r²SCAN+rVV10 predicts that tetragonal P42/nmc HfO2 with Ca substituting 3.12% of the cation sites and charge-compensating vacancies on 1.56% of the O sites (on a (111) polar-phase template at -2% epitaxial strain, in its own energetically favored orientation, one Hf31CaO63 quasirandom configuration) (remark: this method missed its lab check; the tetragonal cell is distorted, and is tetragonal only on average; functionals disagree widely) has an average clamped static dielectric constant of 32.2, a strain-clamped static relative permittivity normal to the film, c axis at about 55° to the normal of 36.2, a lowest principal static κ at fixed strain of 16.5, a median principal value of the static relative permittivity tensor, constant strain of 33.0 and a greatest principal value of the static relative permittivity tensor at zero strain change of 47.2.
PBEsol gives perovskite SrTiO3 with 6 Y for Sr and 6 Al for Ti in 8 formula units (one quasi-random cell, stress-free, space group Pm, pseudocubic axes a ≤ b ≤ c, single domain at 0 K and fixed strain) (remark: the same calculation in r2SCAN+rVV10 missed its lab check; omits the quantum motion that keeps real SrTiO3 non-polar) a ⟨εs⟩ of 24.0, an a-axis static dielectric constant of 27.2, a static dielectric constant along b of 21.6 and an εc(0) of 23.3.